First-principles data

At the r²SCAN+U+rVV10 level, the (001) surface of Cu(NO$_{3}$)$_{2}$ (P4$_{1}$2$_{1}$2, no. 92) shows a surface energy of 0.31 J/m².
According to r2SCAN, the (11$\bar{2}$1) surface of W$_{2}$Co$_{3}$Si Laves phase has a surface energy of 3.01 J/m².
At the r2SCAN level, the (111) surface of Ti$_{7}$Ru$_{3}$Pt$_{6}$N$_{3}$ (Pm$\bar{3}$m, no. 221) shows a surface energy of 2.49 J/m².
According to r²SCAN+rVV10, the (10$\bar{1}$1) surface of LaSi$_{2}$ (P6/mmm, no. 191) has a surface energy of 0.88 J/m².
According to r2SCAN, the (101) surface of Rb2PdGeO4 (P42/n) has a surface energy of 0.51 J/m².
At the r2SCAN level, the (601) surface of Ti$_{3}$O (Pmma, no. 51) shows a surface energy of 2.23 J/m².
At the r2SCAN level, the (311) surface of ScNi4Ge (F-43m) (no spin) shows a surface energy of 1.76 J/m².
According to r2SCAN, the (310) surface of PtBe$_{12}$ (I4/mmm, no. 139) has a surface energy of 1.66 J/m².